{"formula": "amorphous La0.8Ti0.2O1.6 on GaN", "xc": "r2SCAN", "remark": "a learned potential made the glass", "dielectric film density [g cm⁻³]": 5.74, "insulator's high-frequency relative permittivity ε∞": 4.23}